Within r2SCAN, an In atom (bonded to 6 O; 3.94 Å from the defect) at interstitial H (charge +1; as a hydroxyl; nearest metals Zn at 2.4 Å, In at 2.5 Å, Zn at 2.5 Å, Ga at 2.6 Å and Zn at 2.7 Å) in In-Ga-Zn oxide (amorphous, 3:2:1 metal atomic ratio) (remark: not checked against measurements; a learned potential made the glass; without the cell's charged background, about 0.2 eV higher per unit of positive charge; with the core hole its sign may differ) is found to have an In 1s XPS binding energy shift (initial-state approximation) referenced to the mean of all In sites in the defect-free film of 0.43 eV and a ΔE_B(In 1s, initial state) with respect to the same site in the defect-free cell of 0.15 eV.